MACE-MPA-0+D3(BJ) (machine-learned potential) gives the (11-20) face of cesium nickel chloride (CsNiCl3) (space group P6_3/mmc) (14.2 Å slab) a surface energy σ of 0.34 J/m2.

GGA-PBEsol predicts that the (11-20) surface of SnZnSeTe (space group R3m) (6.1 Å film) has an electron affinity χ of 4.35 eV.

GGA-PBE predicts that Hf2Nb2C2PN (space group I4/mmm) has a density of states within about 0.4 eV of the Fermi energy of 0.403 states/eV per atom.

revPBE gives a sheet of TiPt2TeSSe4 an E_vac − E_VBM of 4.65 eV.

HSE06@PBE gives Ca substituting for Sr in SrHfC3N6 (space group R3) (1 in 4) a calculated maximum bandgap in the neighbourhood of the Fermi energy of 4.904 eV and a calculated ε(lowest unoccupied) − ε(highest occupied) of 4.904 eV.

PBE+D3(BJ) predicts that a sheet of LaTe3 (space group Cmcm) (2 layers) has a cleavage energy of 0.57 J/m2.

DFT-LDA gives the (100) surface of VMnSi4 (space group C2/m) (15.1 Å film) (remark: doubtful) a density of states within about 0.2 eV of the Fermi energy of 0.670 states/eV per atom.

GGA-PBEsol predicts that Pb substituting for Al in Nb6AlSb (space group Pm-3) (25% Pb) (remark: doubtful) has a density of states within about 0.4 eV of the Fermi energy of 0.979 states/eV per atom.